Simulation summary

ωB97M-V//ωB97X-D3(BJ) run on the gas-phase dissociative ionization e⁻ + HfCl4(NMe3) → HfCl4 + NMe3⁺ + 2 e⁻ (remark: not checked against measurements) finished: thermochemical threshold Eth(0 K) = 8.83 eV
HISS run on a Si dangling bond (backed by three C) near the interface of SiO2 on the polar faces of 4H-SiC, 0.8 Å into the 4H-SiC from interface 1, the Si face, (0001), of 4H-SiC against SiO2, total charge 0, reaction: Si-H + HCl → Si-Cl + H2 (remark: one path at one site in one model; not checked against measurements) finished: relative energy of the initial configuration (zero: neutral passivated defect alone + gaseous HCl) = 0.55 eV, TS energy vs. isolated neutral passivated site + HCl(g) = 2.26 eV, final-state energy minus the summed energies of the separate neutral passivated site and gas-phase HCl molecule = 0.86 eV, reaction energy referenced to isolated reactants, with the products fully separated = 0.74 eV
PBE0-D3(BJ)//ωB97X-D3(BJ) run on gas-phase dissociative ionization e⁻ + isoprene → CH2CHC(CH2)2 + H⁺ + 2 e⁻, parent molecule: 2-methyl-1,3-butadiene finished: thermochemical threshold Eth(0 K) = 17.30 eV
transition-state theory on optB88-vdW//r2SCAN+rVV10 run on bare Mo(110) surface, reaction [C2H5O]* + Mo(NtBu)2(NMe2)2 → NMe2* + [C2H5O]Mo(NtBu)2(NMe2) (Mo(NtBu)2(NMe2)2 = bis(tert-butylimido)bis(dimethylamido)molybdenum) at a full inhibitor layer of ethanol (bound by EtOH → C2H5O* + ½ H2; 5.9 per nm²), less one molecule per cell,, 1.54 nm² cell, gas at 10 Pa (remark: not checked against measurements; a lower path may exist; an unconfirmed saddle; the reference layer relaxed to a lower form; with estimated vibrations) finished: log10 of the rate constant from the adsorbed state in s⁻¹ at 250 °C = -16.5
rev-vdW-DF2 run on BH2Cl* → BHCl* + H* on Ru(0001) finished: d(B–H) at the transition state for the bond being cleaved = 2.09 angstrom, ν_imag of the transition state (magnitude, slab frozen) = 293 1/cm, net charge on the adsorbate at the saddle point (Bader partitioning) = -0.30 e, change in forward activation energy on including zero-point energy = -0.09 eV
transition-state theory on ωB97M-V//r2SCAN+rVV10 run on amorphous SiO2 with 4.1 OH/nm², reaction [C5H13O2Si]* + Ru(dmbd)(CO)3 → [C5H13O2Si]Ru(dmbd)(CO)2* + CO (Ru(dmbd)(CO)3 = tricarbonyl(2,3-dimethylbutadiene)ruthenium) at a full inhibitor layer of trimethoxy(propyl)silane (bound by Si(nPr)(OMe)3 + H* → SiC5H13O2* + CH4O; 2.8 per nm²), less one molecule per cell,, 1.45 nm² cell, gas at 10 Pa (remark: not checked against measurements; an unconfirmed saddle; one patch of a glass that a learned potential made; the slab has a lower form; with estimated vibrations) finished: Arrhenius activation energy referenced to the adsorbed state at 250 °C = 1.98 eV, log10 of the rate constant from the adsorbed state in s⁻¹ at 250 °C = -8.0, decadic logarithm of the reverse reaction rate constant, k in s⁻¹, at 250 °C = 9.3, log10 of the reactive sticking probability at 250 °C = -18.6
ωB97M-V/SMD//B3LYP-D4 run on the aqueous cleavage of the Si-Si bond of Si(SiH3)(SnH3)(OH)-SiH3 (a cluster model of SiGeSn) by F⁻, 3 further explicit waters, etchant at 1 mol/L, associative path (remark: this method missed its lab check) finished: ΔG of the product complex vs. separated reactants (25 °C) = -54.2 kJ mol⁻¹
RPBE on rescaled r2SCAN geometries run on tetragonal niobium phosphide (NbP) (space group I4_1md), freestanding (100) thin film (t = 0.5 nm), 3 atomic layers, 300 K, current along [010] (remark: not checked against measurements; functionals differ widely on its moments) finished: conductance per unit width in the ballistic limit (Fermi energy shifted by -0.2 eV) = 3.54 G₀/nm, conductance per unit width in the ballistic limit (Fermi energy shifted by -0.1 eV) = 2.81 G₀/nm, conductance per unit width in the ballistic limit (Fermi energy shifted by +0.1 eV) = 3.12 G₀/nm, conductance per unit width in the ballistic limit (Fermi energy shifted by +0.2 eV) = 2.92 G₀/nm
ωB97M-V//ωB97X-D3(BJ) run on gas-phase fragmentation of the TiHCl2⁻ anion to H⁻ and neutral TiCl2 (remark: not checked against measurements) finished: dissociation energy at 0 K = 3.55 eV
LAK + Landauer transport run on P substituting for Sc at the Σ3 (112)[1-10] symmetric tilt grain boundary in L12 Al3Sc, 1.22 solute atoms per nm² (remark: the same calculation in r2SCAN missed its lab check on pure metals' clean boundaries; may not be converged) finished: solute contribution to the specific grain boundary resistance = 0.030 fΩ m², areal resistance = 1.81 fΩ m², average probability of electron reflection = 50.3 %, specific Landauer conductance (per unit area) = 0.2786 ×10¹⁵ S/m²
r2SCAN + SOC + a Boltzmann size-effect model run on hexagonal molybdenum phosphide (MoP) (space group P-6m2), averaged over orientations, single crystal with fully diffuse surfaces (remark: not checked against measurements; its bulk resistivity comes from a calculation that missed its lab check) finished: thin-film resistivity at 295 K and 5 nm thickness = 22.3 μΩ cm, thin-film resistivity at 295 K and 10 nm thickness = 16.9 μΩ cm, thin-film resistivity at 295 K and 20 nm thickness = 14.0 μΩ cm, thin-film resistivity at 295 K and 50 nm thickness = 12.3 μΩ cm
r2SCAN on HSE06 geometries run on 4H-SiC (space group P63mc), Al on Si's site next to interstitial H, 4H polytype, charge -1, spin 1/2, on the quasi-cubic site of Si, about Cs symmetry, nucleus: Si with 4 C at 1.89 to 1.91 Å and 1 H at 2.02 Å, 2.02 Å from the atom with the most spin (remark: this charge is never the stable one; the isotropic part lacks core polarization) finished: ²⁹Si isotropic hf coupling (Axx + Ayy + Azz)/3 = -27.6 MHz, anisotropic ²⁹Si hyperfine constant b (A∥ = a + 2b) = 0.73 MHz
transition-state theory on HSE06-D3(BJ)//r2SCAN+rVV10 run on amorphous Al2O3 with 7.2 OH/nm², reaction O-[C3H9Si]* + MoO2Cl2 → O-MoO2Cl* + [C3H9Si]Cl at a full inhibitor layer of hexamethyldisilazane (bound by SiMe3(NHSiMe3) + H* → SiC3H9* + SiC3H11N; 2.7 per nm²), less one molecule per cell,, 1.11 nm² cell, gas at 10 Pa (remark: not checked against measurements; one patch of a glass that a learned potential made; the slab has a lower form; with estimated vibrations) finished: log10 of the rate constant from the adsorbed state in s⁻¹ at 400 °C = 1.3
HSE06 on r2SCAN geometries run on amorphous In-Ga oxide (In:Ga = 1:2), Ga atom (bonded to 4 O; to 5 O without the defect; 2.26 Å from the defect) at an O vacancy (charge 0; the missing O was bonded to 4 Ga; nearest metals Ga at 1.8 Å, Ga at 2.1 Å, Ga at 2.3 Å, Ga at 2.3 Å and Ga at 3.2 Å) (remark: such values missed their lab check; a learned potential made the glass) finished: ⁷¹Ga quadrupolar coupling constant C_Q = 18.6 MHz
LAK on r2SCAN geometries run on amorphous oxide of In and Zn in the atomic ratio 2:1, Zn atom (bonded to 4 O; to 5 O without the defect; 3.92 Å from the defect) at interstitial H (charge -1; as a hydroxyl; nearest metals In at 2.5 Å, In at 2.8 Å, In at 2.8 Å, In at 3.1 Å and In at 3.4 Å) (remark: such values missed their lab check; a learned potential made the glass; metals trap two of the electrons, and in HSE06 such forms are almost never as stable as charge +1; includes a lasting rearrangement of the glass) finished: ⁶⁷Zn quadrupole coupling constant (C_Q) = 26.8 MHz
r2SCAN+rVV10 + SOC run on an adatom of I on free-standing monolayer h-BN (remark: the conduction band edge is a weakly bound state; such values missed their lab check) finished: (0/1+) charge transition level below the CBM = 6.12 eV, (1-/0) charge transition level below the CBM = 2.88 eV
LAK on r2SCAN geometries run on amorphous In-Ga-Zn oxide (In:Ga:Zn = 1:1:4), Zn atom (bonded to 5 O; 2.42 Å from the defect) at interstitial H (charge -1; as a hydroxyl; nearest metals Zn at 2.2 Å, Zn at 2.4 Å, Zn at 2.4 Å, Ga at 2.6 Å and In at 2.9 Å) (remark: such values missed their lab check; a learned potential made the glass; it may ionize in a larger cell; metals trap two of the electrons, and in HSE06 such forms are almost never as stable as charge +1; the sign means little, as η is near 1) finished: ⁶⁷Zn quadrupole coupling constant (C_Q) = 15.2 MHz
LAK on r2SCAN geometries run on amorphous oxide of In and Ga in the atomic ratio 1:1, O atom (bonded to 1 In and 2 Ga at 1.86 to 2.15 Å), defect-free, quenched sample 4 (remark: such values missed their lab check; a learned potential made the glass) finished: C_Q(¹⁷O) = 3.88 MHz
PBE0-D3(BJ)//ωB97X-D3(BJ) run on gas-phase dissociation MoCl3(NCMe)2 → MoCl3(NCMe) + MeCN, NCMe: acetonitrile (remark: not checked against measurements) finished: bond dissociation energy (BDE) at 0 K = 1.10 eV
HSE06 + Boltzmann transport with a constant mean free path run on hexagonal Co6LiGe6 (space group P6/mmm), r2SCAN structure (remark: the same calculation in r2SCAN missed its lab check; the mean Hall coefficient's sign depends on the scattering that is assumed; so anisotropic that a polycrystal's value can lie far from the mean) finished: single-band carrier concentration at 295 K from the absolute value of the mean RH = 11.8 ×10²² cm⁻³, Hall mobility at 295 K normalized to a 1 nm mean free path = 0.340 cm²/(V s)
HSE06-D3(BJ)//r2SCAN+rVV10 run on delta-ZnCl2 (100), reaction Zn* + 2 Cl* + 2 CH4(g) → Zn vacancy + Zn(CH3)2(g) + 2 HCl(g) at a top Zn atom (originally bonded to 4 Cl), 1.82 nm² cell (remark: r2SCAN+rVV10 missed its lab check on which materials etch) finished: overall reaction energy, normalised to the number of atoms removed = 5.69 eV
r²SCAN run on wurtzite beryllium oxide (space group P6_3mc), defect pair of F replacing O and a H interstitial defect, in its lowest form at each charge (remark: not checked against measurements) finished: relaxation volume ΔV_rel of the -2 charge state, Fermi energy at the valence band edge = 15.3 Å³, relaxation volume at charge -2, Fermi level at the bottom of the conduction band = -0.5 Å³, gradient of formation energy against tensile biaxial strain, (001) plane, charge -2, p-type limit (EF at VBM) = -276 meV/%, lowest slope of formation energy vs. tensile strain among defect orientations, uniaxial stress along [100], charge -2, Fermi level at the valence band maximum = -108 meV/%, upper limit over orientations of the formation energy vs. tensile strain slope, uniaxial stress along [100], charge -2, Fermi energy at the valence band edge = -97 meV/%
r2SCAN with semicore states run on amorphous InGaZnO4 cooled from the melt at 270 K/ps, O atom (bonded to 2 In and 1 Zn at 1.86 to 2.10 Å), defect-free, quenched sample 8 (remark: such values missed their lab check; a learned potential made the glass) finished: C_Q(¹⁷O) = 3.87 MHz
r2SCAN ΔSCF on r2SCAN+rVV10 geometries run on Ir(111) with one fcc-bound O atom per four top-layer Ir atoms (2×2 periodicity), Cl atom (bonded to 2 Ir of the surface) of reacted Cl2 (split into 2 × Cl (on Ir)), coverage 0.98 per nm² (remark: not checked against measurements; other products may be lower) finished: Cl 2p3/2 XPS chemical shift referenced to Cl bonded to Cl in gas-phase Cl2, with the work function of the surface without adsorbate added = -4.26 eV, initial-state contribution to the Cl 2p3/2 core-level shift relative to Cl bonded to Cl in gas-phase Cl2 (work function of the adsorbate-free surface added) = -0.16 eV, ΔBE_final-state(Cl 2p3/2) relative to Cl bonded to Cl in Cl2(g) after adding Φ of the adsorbate-free surface = -4.10 eV
r²SCAN run on hexagonal tantalum nitride (TaN) (space group P-6m2), freestanding (0001) thin film (t = 1.88 nm), 13 atomic layers, both faces Ta-terminated, 300 K, current along [11-20] (remark: not checked against measurements; magnetic here, unlike the bulk, perhaps spuriously; functionals differ widely on its moments; another spin state competes) finished: ballistic Landauer conductance per width = 6.67 G₀/nm, ballistic conductance per unit cross-sectional area = 0.276 ×10¹⁵ S/m², ratio of ballistic conductance per cross-sectional area to that of the bulk = 7.71, σ/σ_bulk (same constant τ) = 7.64, G↑/(G↑ + G↓) in the ballistic limit (↑ = majority spin) = 19 %
ωB97M-V//ωB97X-D3(BJ) run on gaseous BrCN, name: cyanogen bromide finished: vertical ionization energy = 11.76 eV, AIE = 11.65 eV
RPBE//r2SCAN+rVV10 run on Si(100)-(2×1), with one H on each dimer atom, etch step (*Si)2(*SiH)SiH + HF(g) + H2O(g) → (*Si)2SiHF + *SiH2 + H2O(g) (HF breaking the Si-Si dimer bond, with H2O as the proton's relay), 1.18 nm² cell (remark: not checked against measurements) finished: coadsorption energy of the two molecules before reaction (negative = bound) = -0.20 eV, energy of reaction between the separated reactants and the separated products = -0.75 eV, reaction energy before product desorption, relative to the separated reactants = -0.69 eV, energy of the desorbed gaseous product relative to its adsorbed state = -0.07 eV
PBEsol run on wurtzite ZnO doped with 8.33% Mg on the cation sites, stress-free, one quasi-random Zn44Mg4O48 cell, single domain (remark: the same calculation in r2SCAN+rVV10 missed its lab check) finished: piezoelectric modulus d33 = 12.3 pm/V, piezoelectric modulus d31 = -6.1 pm/V, piezoelectric modulus d15 = -13.2 pm/V, substrate-clamped piezoelectric response d33,f along c = 6.04 pm/V
optB88-vdW//rev-vdW-DF2 run on SiH2N(CH3)2 adsorbed on Co/Si-terminated CoSi(100) (remark: the same calculation in rev-vdW-DF2 missed its lab check) finished: formation energy with CH4(g), NH3(g), SiH4(g) and H2(g) as reference species = -0.32 eV
r2SCAN-D4//ωB97X-D3(BJ) run on gaseous SiMe2Br2, name: dibromodimethylsilane (remark: not checked against measurements) finished: AIE = 9.53 eV, electron affinity E(optimized neutral) − E(optimized anion) = 0.45 eV, vertical electron detachment energy of the anion = 2.29 eV
ωB97X-D3(BJ) run on gaseous Ir(dmae)2⁻, singlet, anion of: bis(2-dimethylaminoethoxo)iridium (remark: more diffuse functions might bind the anion more; the ion is at best metastable) finished: Ir Hirshfeld charge = -0.12 e, Hirshfeld charge on each 2-dimethylaminoethoxo ligand = -0.44 e
ωB97M-V/SMD//B3LYP-D4 with 12 explicit outer waters run on aqueous [GeF3(OH)3]²⁻, octahedral, singlet finished: total outer-water charge (IAO) = -0.47 e